DFT results

We ran r2SCAN + T-matrix and Boltzmann transport on a P-on-Zn substitution in sphalerite ZnTe (defect charge +1, concentration 1e20 cm⁻³, carrier-phonon scattering not included) (remark: this method missed its lab check on dopants that give free carriers) and found that its lattice thermal conductivity κL at 300 K in the mass-only approximation for defect scattering is 17.4 W m-1 K-1.

When the F interstitial in 4H-SiC (P6_3mc) (4H phase, 1 × 10^20 cm^-3 of defects with charge +1, ignoring scattering by free carriers, mean over crystal directions) is calculated with r2SCAN + T-matrix and Boltzmann transport (remark: this method missed its lab check on dopants that give free carriers; the defect's scattering is probably a little low; rough, as an atom is too loosely held to be harmonic), the κ_lat at 300 K with defect-induced IFC changes alone (defect mass set to zero) is 264 W m-1 K-1.

We ran PBEsol (partly with r2SCAN force constants) + T-matrix and Boltzmann transport on a Pt-on-Ga substitution in wurtzite GaN (defect charge -1, spin moment 2 μB, concentration 1·10²⁰ cm⁻³, neglecting scattering by free electrons and holes) (remark: the same calculation in r2SCAN missed its lab check on dopants that give free carriers; the defect's scattering is probably a little low; leaves out scattering by the defect's spin or reorientation) and found that its κ_lat perpendicular to c at 300 K is 59.1 W m-1 K-1 and its lattice thermal conductivity along the c axis at 300 K is 60.2 W m-1 K-1.

When Pt on Zn's site in wurtzite ZnO (P63mc) (neutral, 2 unpaired electrons, Pt relaxed off the site, averaged over directions) is calculated with HSE06 (partly with r2SCAN force constants) + T-matrix and Boltzmann transport (remark: the same calculation in r2SCAN missed its lab check; leaves out scattering by the defect's spin or reorientation), the κ_lat(300 K) at a defect concentration of 1×10¹⁷ cm⁻³ is 54.0 W m-1 K-1, the lattice thermal conductivity (LTC) with 1 × 10^18 defects/cm^3 at T = 300 K is 52.6 W m-1 K-1, the lattice thermal conductivity at 300 K for a defect concentration of 1 × 10¹⁹ cm⁻³ is 44.0 W m-1 K-1, the lattice thermal conductivity at 300 K for a defect concentration of 1 × 10²⁰ cm⁻³ is 24.0 W m-1 K-1 and the lattice part of the thermal conductivity at 300 K with 1 × 10²¹ defects per cm³ is 7.85 W m-1 K-1.

We ran r2SCAN + T-matrix and Boltzmann transport on Co on Ge's site in diamond-cubic Ge (Fd-3m) (neutral, 1 unpaired electron) (remark: this method missed its lab check; leaves out scattering by the defect's spin or reorientation) and found that its κ_lat(300 K) at a defect concentration of 1×10¹⁷ cm⁻³ is 60.3 W m-1 K-1, its lattice thermal conductivity (LTC) with 1 × 10^18 defects/cm^3 at T = 300 K is 59.3 W m-1 K-1, its lattice thermal conductivity at 300 K for a defect concentration of 1 × 10¹⁹ cm⁻³ is 53.1 W m-1 K-1, its lattice thermal conductivity at 300 K for a defect concentration of 1 × 10²⁰ cm⁻³ is 33.9 W m-1 K-1 and its lattice part of the thermal conductivity at 300 K with 1 × 10²¹ defects per cm³ is 13.5 W m-1 K-1.

We ran r2SCAN + T-matrix and Boltzmann transport on a Na-on-Ga substitution in beta-Ga2O3 (1 × 10²⁰ charge-neutral defects per cm³ on octahedral gallium sites, a axis longest and b axis shortest) (remark: this method missed its lab check; rough, as an atom is too loosely held to be harmonic) and found that its lattice thermal conductivity along the a axis at 300 K is 7.60 W m-1 K-1, its b-axis lattice thermal conductivity κ_lat at 300 K is 14.1 W m-1 K-1 and its phonon thermal conductivity normal to the (001) plane at 300 K is 10.1 W m-1 K-1.

We ran PBEsol (partly with r2SCAN force constants) + T-matrix and Boltzmann transport on substitutional Re in C (Fd-3m) (defect charge +1, spin moment 2 μB, concentration 1·10²⁰ cm⁻³, neglecting scattering by free electrons and holes) (remark: the same calculation in r2SCAN missed its lab check on dopants that give free carriers; leaves out scattering by the defect's spin or reorientation; from a small supercell, whose images affect the defect strongly) and found that its phonon thermal conductivity at 300 K with mean free paths limited to 20 nm by boundary scattering is 62.1 W m-1 K-1, its phonon thermal conductivity at 300 K with mean free paths limited to 100 nm by boundary scattering is 160 W m-1 K-1 and its phonon thermal conductivity at 300 K with mean free paths limited to 1000 nm by boundary scattering is 285 W m-1 K-1.

We ran r2SCAN + T-matrix and Boltzmann transport on Mo on Si's site in diamond cubic Si (Fd-3m) (charge -1, 1 unpaired electron, no free-carrier scattering) (remark: this method missed its lab check on dopants that give free carriers; leaves out scattering by the defect's spin or reorientation; sensitive to a small gap between the defect's levels) and found that its κ_lat(300 K) at a defect concentration of 1×10¹⁷ cm⁻³ is 164 W m-1 K-1, its lattice thermal conductivity (LTC) with 1 × 10^18 defects/cm^3 at T = 300 K is 158 W m-1 K-1, its lattice thermal conductivity at 300 K for a defect concentration of 1 × 10¹⁹ cm⁻³ is 132 W m-1 K-1 and its lattice thermal conductivity at 300 K for a defect concentration of 1 × 10²⁰ cm⁻³ is 72.7 W m-1 K-1.

When the Co interstitial in cubic GaAs (defect charge +1, spin moment 2 μB, concentration 1·10²⁰ cm⁻³, neglecting scattering by free electrons and holes) is calculated with HSE06 (partly with r2SCAN force constants) + T-matrix and Boltzmann transport (remark: the same calculation in r2SCAN missed its lab check on dopants that give free carriers; the defect's scattering is probably a little low; leaves out scattering by the defect's spin or reorientation), the κ_lat at 300 K with defect-induced IFC changes alone (defect mass set to zero) is 39.5 W m-1 K-1.

When Ce on In's site in ZnInGaO4 (R3m) (ordered model, charge +1, no free-carrier scattering, averaged over directions) is calculated with r2SCAN + T-matrix and Boltzmann transport (remark: this method missed its lab check on dopants that give free carriers; the defect's scattering is probably a little low; the real, disordered material conducts heat much less well), the κ_lat(300 K) at a defect concentration of 1×10¹⁷ cm⁻³ is 24.0 W m-1 K-1, the lattice thermal conductivity (LTC) with 1 × 10^18 defects/cm^3 at T = 300 K is 24.0 W m-1 K-1, the lattice thermal conductivity at 300 K for a defect concentration of 1 × 10¹⁹ cm⁻³ is 23.7 W m-1 K-1, the lattice thermal conductivity at 300 K for a defect concentration of 1 × 10²⁰ cm⁻³ is 22.1 W m-1 K-1 and the lattice part of the thermal conductivity at 300 K with 1 × 10²¹ defects per cm³ is 15.9 W m-1 K-1.

We ran HSE06 (partly with r2SCAN force constants) + T-matrix and Boltzmann transport on Ta on Al's site in zinc-blende AlAs (F-43m) (charge +2, no free-carrier scattering) (remark: the same calculation in r2SCAN missed its lab check on dopants that give free carriers; the defect's scattering is probably a little low; from a small supercell, whose images affect the defect strongly) and found that its κ_lat(300 K) at a defect concentration of 1×10¹⁷ cm⁻³ is 99.2 W m-1 K-1, its lattice thermal conductivity (LTC) with 1 × 10^18 defects/cm^3 at T = 300 K is 92.4 W m-1 K-1, its lattice thermal conductivity at 300 K for a defect concentration of 1 × 10¹⁹ cm⁻³ is 63.5 W m-1 K-1, its lattice thermal conductivity at 300 K for a defect concentration of 1 × 10²⁰ cm⁻³ is 24.9 W m-1 K-1 and its lattice part of the thermal conductivity at 300 K with 1 × 10²¹ defects per cm³ is 7.87 W m-1 K-1.

When the F interstitial in monoclinic HfO2 (charge state -1, free-carrier scattering neglected, directionally averaged) is calculated with PBEsol (partly with r2SCAN force constants) + T-matrix and Boltzmann transport (remark: the same calculation in r2SCAN missed its lab check on dopants that give free carriers; the defect's scattering is probably a little low; the host's anharmonic force constants fit less well than usual), the κ_lat(300 K) at a defect concentration of 1×10¹⁷ cm⁻³ is 13.1 W m-1 K-1, the lattice thermal conductivity (LTC) with 1 × 10^18 defects/cm^3 at T = 300 K is 13.1 W m-1 K-1, the lattice thermal conductivity at 300 K for a defect concentration of 1 × 10¹⁹ cm⁻³ is 12.8 W m-1 K-1, the lattice thermal conductivity at 300 K for a defect concentration of 1 × 10²⁰ cm⁻³ is 10.6 W m-1 K-1 and the lattice part of the thermal conductivity at 300 K with 1 × 10²¹ defects per cm³ is 5.68 W m-1 K-1.

When the Fe interstitial in baddeleyite (ZrO2) (charge state +3, 3 unpaired electrons, free-carrier scattering neglected, directionally averaged) is calculated with HSE06 (partly with r2SCAN force constants) + T-matrix and Boltzmann transport (remark: the same calculation in r2SCAN missed its lab check on dopants that give free carriers; the defect's scattering is probably a little low; leaves out scattering by the defect's spin or reorientation; the host's anharmonic force constants fit less well than usual), the κ_lat(300 K) at a defect concentration of 1×10¹⁷ cm⁻³ is 10.6 W m-1 K-1, the lattice thermal conductivity (LTC) with 1 × 10^18 defects/cm^3 at T = 300 K is 10.6 W m-1 K-1, the lattice thermal conductivity at 300 K for a defect concentration of 1 × 10¹⁹ cm⁻³ is 10.4 W m-1 K-1, the lattice thermal conductivity at 300 K for a defect concentration of 1 × 10²⁰ cm⁻³ is 8.74 W m-1 K-1 and the lattice part of the thermal conductivity at 300 K with 1 × 10²¹ defects per cm³ is 4.83 W m-1 K-1.

When a Pb-on-In substitution in zinc-blende InAs (defect charge +1, concentration 1e20 cm⁻³, carrier-phonon scattering not included) is calculated with PBEsol (partly with r2SCAN force constants) + T-matrix and Boltzmann transport (remark: the same calculation in r2SCAN missed its lab check on dopants that give free carriers; the defect's scattering is probably a little low; the host's gap nearly or wholly closes in this functional), the phonon thermal conductivity at 300 K with mean free paths limited to 20 nm by boundary scattering is 2.78 W m-1 K-1, the phonon thermal conductivity at 300 K with mean free paths limited to 100 nm by boundary scattering is 5.53 W m-1 K-1 and the phonon thermal conductivity at 300 K with mean free paths limited to 1000 nm by boundary scattering is 10.2 W m-1 K-1.

When interstitial Al in rutile GeO2 (P42/mnm) (charge +3, no free-carrier scattering, 1e20 defects/cm³, averaged over directions) is calculated with PBEsol (partly with r2SCAN force constants) + T-matrix and Boltzmann transport (remark: the same calculation in r2SCAN missed its lab check on dopants that give free carriers; the defect's scattering is probably a little low), the κ_lat at 300 K with defect-induced IFC changes alone (defect mass set to zero) is 27.6 W m-1 K-1.

When a W-on-In substitution in wurtzite InN (P6_3mc) (defects of charge +3 at 1×10²⁰ cm⁻³, no scattering by free electrons or holes, mean over crystal directions) is calculated with r2SCAN + T-matrix and Boltzmann transport (remark: this method missed its lab check on dopants that give free carriers; the defect's scattering is probably a little low), the κL (300 K, defect IFC perturbation only) is 53.8 W m-1 K-1.

When a La-on-B substitution in c-BN (defect charge +2, concentration 1e20 cm⁻³, carrier-phonon scattering not included) is calculated with PBEsol (partly with r2SCAN force constants) + T-matrix and Boltzmann transport (remark: the same calculation in r2SCAN missed its lab check on dopants that give free carriers; from a small supercell, whose images affect the defect strongly), the lattice thermal conductivity κL at 300 K in the mass-only approximation for defect scattering is 330 W m-1 K-1.

When a Re-on-Mg substitution in periclase (MgO) (charge state -1, free-carrier scattering neglected) is calculated with r2SCAN + T-matrix and Boltzmann transport (remark: this method missed its lab check on dopants that give free carriers; the defect's scattering is probably a little low), the κ_lat(300 K) at a defect concentration of 1×10¹⁷ cm⁻³ is 53.7 W m-1 K-1, the lattice thermal conductivity (LTC) with 1 × 10^18 defects/cm^3 at T = 300 K is 53.1 W m-1 K-1, the lattice thermal conductivity at 300 K for a defect concentration of 1 × 10¹⁹ cm⁻³ is 48.7 W m-1 K-1, the lattice thermal conductivity at 300 K for a defect concentration of 1 × 10²⁰ cm⁻³ is 32.4 W m-1 K-1 and the lattice part of the thermal conductivity at 300 K with 1 × 10²¹ defects per cm³ is 11.7 W m-1 K-1.

We ran r2SCAN + T-matrix and Boltzmann transport on As on N's site in β-Si3N4 (P63/m) (6h N site, charge -2, As relaxed off the site, no free-carrier scattering, 1e20 defects/cm³, averaged over directions) (remark: this method missed its lab check on dopants that give free carriers; the defect's scattering is probably a little low; may not be converged in the phonon mesh; this method makes the pure crystal's conductivity far too high) and found that its κL (300 K, defect IFC perturbation only) is 88.8 W m-1 K-1.

We ran r2SCAN + T-matrix and Boltzmann transport on the Al interstitial in cubic BP (net charge +2, 1 unpaired e⁻, 1E20 defects/cc, free-carrier scattering omitted) (remark: this method missed its lab check on dopants that give free carriers; leaves out scattering by the defect's spin or reorientation; the force constants are rough; sensitive to a small gap between the defect's levels) and found that its phonon thermal conductivity at 300 K with mean free paths limited to 20 nm by boundary scattering is 25.3 W m-1 K-1, its phonon thermal conductivity at 300 K with mean free paths limited to 100 nm by boundary scattering is 55.4 W m-1 K-1 and its phonon thermal conductivity at 300 K with mean free paths limited to 1000 nm by boundary scattering is 113 W m-1 K-1.

When an Ag-on-Al substitution in wurtzite AlN (charge state +1, 3 unpaired electrons, free-carrier scattering neglected, defect concentration 1 × 10²⁰ cm⁻³, directionally averaged) is calculated with HSE06 (partly with r2SCAN force constants) + T-matrix and Boltzmann transport (remark: the same calculation in r2SCAN missed its lab check on dopants that give free carriers; the defect's scattering is probably a little low; leaves out scattering by the defect's spin or reorientation; from a small supercell, whose images affect the defect strongly), the phonon thermal conductivity at 300 K with mean free paths limited to 20 nm by boundary scattering is 27.6 W m-1 K-1, the phonon thermal conductivity at 300 K with mean free paths limited to 100 nm by boundary scattering is 54.0 W m-1 K-1 and the phonon thermal conductivity at 300 K with mean free paths limited to 1000 nm by boundary scattering is 80.2 W m-1 K-1.

When the Cu interstitial in alpha-Al2O3 (R-3c) (charge state +2, 1 unpaired electron, free-carrier scattering neglected, directionally averaged) is calculated with r2SCAN + T-matrix and Boltzmann transport (remark: this method missed its lab check on dopants that give free carriers; the defect's scattering is probably a little low; leaves out scattering by the defect's spin or reorientation), the κ_lat(300 K) at a defect concentration of 1×10¹⁷ cm⁻³ is 39.5 W m-1 K-1, the lattice thermal conductivity (LTC) with 1 × 10^18 defects/cm^3 at T = 300 K is 39.1 W m-1 K-1, the lattice thermal conductivity at 300 K for a defect concentration of 1 × 10¹⁹ cm⁻³ is 36.0 W m-1 K-1, the lattice thermal conductivity at 300 K for a defect concentration of 1 × 10²⁰ cm⁻³ is 23.6 W m-1 K-1 and the lattice part of the thermal conductivity at 300 K with 1 × 10²¹ defects per cm³ is 9.08 W m-1 K-1.

We ran r2SCAN + T-matrix and Boltzmann transport on a Fe-on-In substitution in c-In2O3 (In(S6) site, +1 charge state, 4 unpaired electrons, without free-carrier scattering) (remark: this method missed its lab check on dopants that give free carriers; the defect's scattering is probably a little low; leaves out scattering by the defect's spin or reorientation; the change in the bonds probably reaches beyond the atoms calculated) and found that its κ_lat(300 K) at a defect concentration of 1×10¹⁷ cm⁻³ is 13.4 W m-1 K-1, its lattice thermal conductivity (LTC) with 1 × 10^18 defects/cm^3 at T = 300 K is 13.4 W m-1 K-1, its lattice thermal conductivity at 300 K for a defect concentration of 1 × 10¹⁹ cm⁻³ is 13.3 W m-1 K-1, its lattice thermal conductivity at 300 K for a defect concentration of 1 × 10²⁰ cm⁻³ is 12.1 W m-1 K-1 and its lattice part of the thermal conductivity at 300 K with 1 × 10²¹ defects per cm³ is 8.13 W m-1 K-1.

When the Pt interstitial in zinc-blende InP (F-43m) (charge-neutral) is calculated with r2SCAN + T-matrix and Boltzmann transport (remark: this method missed its lab check; rough, as an atom is too loosely held to be harmonic), the κ_lat(300 K) at a defect concentration of 1×10¹⁷ cm⁻³ is 62.5 W m-1 K-1, the lattice thermal conductivity (LTC) with 1 × 10^18 defects/cm^3 at T = 300 K is 53.4 W m-1 K-1, the lattice thermal conductivity at 300 K for a defect concentration of 1 × 10¹⁹ cm⁻³ is 31.3 W m-1 K-1 and the lattice thermal conductivity at 300 K for a defect concentration of 1 × 10²⁰ cm⁻³ is 11.2 W m-1 K-1.